DFT results

- vacuum-separated Hf$_{0.5}$Zr$_{0.5}$O$_2$ (112) slab containing 8 cation planes and constructed from the tetragonal structure (space group P42/nmc), indices based on a 3.6 × 3.6 × 5.2 Å unit cell, layered Hf/Zr ordering, 1 adsorbed HF per face, 37 Å² surface cell: r2SCAN+rVV10 (remark: not checked against measurements; it may have no barrier to the lower form; sensitive to the arrangement of H; only metastable) effective coordination number (ECN) in cation layer 1, counting from the face with higher E$_{vac}$ 5.6, effective coordination number (ECN) in cation layer 2, counting from the face with higher E$_{vac}$ 6.0, effective coordination number (ECN) in cation layer 3, counting from the face with higher E$_{vac}$ 6.9, effective coordination number (ECN) in cation layer 4, counting from the face with higher E$_{vac}$ 6.4, effective coordination number (ECN) in cation layer 5, counting from the face with higher E$_{vac}$ 6.5, effective coordination number (ECN) in cation layer 6, counting from the face with higher E$_{vac}$ 7.0
- a free-standing (110) film of 4 cation layers cut from tetragonal (P42/nmc) ZrO2, indexed on a 3.6 × 3.6 × 5.2 Å cell, with 2 H2O taken up on each face per 26 Å² cell: r2SCAN+rVV10 (remark: not checked against measurements) ECoN in cation layer 1 from the surface (mean of both sides) 7.6, ECoN in cation layer 2 from the surface (mean of both sides) 6.3
- vacuum-separated HfO$_2$ (110) slab containing 6 cation planes and constructed from the tetragonal structure (space group P42/nmc), top and bottom surfaces each with 1 × (3 O removed, 2 N put in their place) per 26 Å² in-plane cell, indices in the 3.6 × 3.6 × 5.2 Å basis: r2SCAN+rVV10 (remark: not checked against measurements; it may have no barrier to the lower form; only metastable) ECoN in cation layer 1 from the surface (mean of both sides) 4.9, ECoN in cation layer 2 from the surface (mean of both sides) 6.3, ECoN in cation layer 3 from the surface (mean of both sides) 6.6